Computed values

[B2GP-PLYP-D3(BJ)//ωB97X-D3(BJ)] gas-phase dissociation B(CH2tBu)Cl2 → BCl2 + CH2tBu (remark: not checked against measurements): bond dissociation energy at 0 K = 4.33 eV
[PBE0-D3(BJ)/SMD//B3LYP-D4] the aqueous oxidation of the Si-Si bond of SiH(OH)-SiH2 in the ring SiH(OH)(SiH2)3 (a cluster model of amorphous silicon) by peracetic acid, 3 further explicit waters, etchant at 1 mol/L, multistep oxidation (remark: this method missed its lab check; in ωB97M-V/SMD it lies below a neighboring minimum, so is no barrier from that side): Gibbs free energy difference ΔG at 25 °C of transition state 1 (Si-O formation accompanied by H transfer) with respect to the sum of the isolated reactants = 57.4 kJ/mol
[rev-vdW-DF2] EtCp adsorbed on Co/Si-terminated CoSi2(110) (remark: this method missed its lab check): ΔE_form (ref. CH₄(g) and H₂(g)) = 6.04 eV
[transition-state theory on optB88-vdW//r2SCAN+rVV10] amorphous SiO₂ surface with an OH density of 4.1 nm⁻², reaction [C6H4N3]* + RuO4 → [C6H4N3]O2RuO2* at a full inhibitor layer of benzotriazole (bound by benzotriazole + OH* → C6H4N3* + H2O; 2.1 per nm²), lateral cell area 1.45 nm², under 10 Pa of gas (remark: not checked against measurements; one patch of a glass that a learned potential made; the slab has a lower form; with estimated vibrations): activation energy of the reaction from the adsorbed state, from the local Arrhenius slope at 250 °C = 0.75 eV, log10(k/s⁻¹) from the adsorbed state at 250 °C = 4.8, log10 k_r (reverse reaction, k_r in s⁻¹) at 250 °C = 5.3, log₁₀ of the forward reaction rate per surface site (s⁻¹) at 250 °C, back reaction ignored = -0.4
[DFT (r2SCAN)] InGaZnO4 in P2/m, Ta on Ga's site, with its cations ordered, in its lowest form at each charge (remark: not checked against measurements): lowest principal value of the force dipole tensor at defect charge q = +2, Fermi level at the top of the valence band (positive when it dilates the crystal) = 7.0 eV, intermediate principal value of the force dipole tensor (elastic dipole, positive for dilation of the crystal) in the +2 charge state, E_F at the valence band top = 9.4 eV, highest principal component of the elastic dipole tensor, P_max (charge state +2, Fermi level at the valence band maximum, positive for expansion of the host) = 20.6 eV
[LAK on r2SCAN geometries] a-InGaZnO (In:Ga:Zn = 5:1:3), In atom (bonded to 6 O; 2.80 Å from the defect) at interstitial H (charge -1; as a hydroxyl; nearest metals Zn at 2.7 Å, In at 2.8 Å, In at 2.8 Å, In at 2.8 Å and Zn at 2.9 Å) (remark: such values missed their lab check, which had only other elements; a learned potential made the glass; it may ionize in a larger cell; metals trap two of the electrons, and in HSE06 such forms are almost never as stable as charge +1; includes a lasting rearrangement of the glass): quadrupole coupling constant C_Q of ¹¹⁵In = -299 MHz
[r2SCAN+rVV10//rev-vdW-DF2] CH3CH2I adsorbed on Ru(0001) precovered with 1.9 (EtCp) per nm², 1.59 nm² cell (remark: the same calculation in rev-vdW-DF2 missed its lab check on clean surfaces; the clean surface's cell may differ in width): E_ads − E_ads(clean surface), positive if weaker = 0.26 eV
[DFT (r2SCAN)] Ir (iridium) in No. 225, Cr_Ir at the (111) intrinsic stacking fault: local magnetic moment on Cr in the site adjacent to the fault plane = 2.28 μ_B, local magnetic moment on Cr in the bulk-like region away from the fault = 2.22 μ_B
[r2SCAN+rVV10//rev-vdW-DF2] the reaction 31 NiCp2(g) + 6 Si2Cl6(g) + 49 H2(g) → Ni31Si12(s) + 62 CpH(g) + 36 HCl(g) (remark: this method missed its lab check, putting depositions too far uphill): electronic energy of reaction = -9.62 eV, ΔG at 200 °C with each gas at 1 bar = -18.13 eV, ΔG at 300 °C with each gas at 1 bar = -20.77 eV, ΔG at 400 °C with each gas at 1 bar = -23.11 eV
[DFT (r2SCAN)] WC (tungsten monocarbide) in No. 187, molybdenum diffusion via vacancies, substituting for W, as a complex with a vacant W site: QTAIM (Bader) net atomic charge of Mo at the saddle point = 1.37 e, Mo magnetic moment at the saddle point = 0.0 μ_B, relaxation volume ΔV_rel at the transition state = 0.2 Å3, shortest Mo–C separation in the transition-state geometry = 2.19 Å, shortest Mo–W separation in the transition-state geometry = 2.84 Å
[r2SCAN+rVV10] AcBbA BcCaB → AcBbA CaAbC sliding pathway of bilayer α-In₂Se₃ with its four-coordinate sides face to face, anion sites in capitals, lowest plane first, at a biaxial strain of +4% (remark: not checked against measurements): fixed lattice constant (a = (1 + ε)a_monolayer at the applied strain ε) = 4.189 Å, magnitude of the electrostatic potential step across a lone α-In2Se3 layer on this lattice = 1.277 V, change in the electrostatic potential jump, upper minus lower vacuum = -56.7 mV, out-of-plane 2D switchable polarisation (magnitude of ΔP_z/2) = 0.251 pC/m, interlayer binding energy E_b = 15.18 meV Å⁻², ideal interlayer shear strength = 375 MPa
[HSE06 ΔSCF on r2SCAN+rVV10 geometries] hydroxylated monoclinic HfO2(-111), with 2.3 terminal OH and 2.3 bridging OH per nm², Hf atom (bonded to 4 N and C, and to 2 O of the surface) of intact adsorbed Hf(NEtMe)4, coverage 0.76 per nm² (remark: not checked against measurements; less sure for a transition metal in a compound): Hf 4f7/2 XPS chemical shift vs. Hf bonded to 4 N in TEMAHf vapor = 0.80 eV